{"compound": "NiPdBi2(20-21) surface", "space_group": "P-3m1", "method": "learned potential, on a structure that it relaxed and DFT didn't", "H adsorption energy from a machine-learned potential (structure relaxed with the same potential) [eV]": -0.29, "O adsorption energy from a machine-learned potential (structure relaxed with the same potential) [eV]": 1.57, "MLIP adsorption energy difference (H minus O) at MLIP-optimized geometries [eV]": -1.87}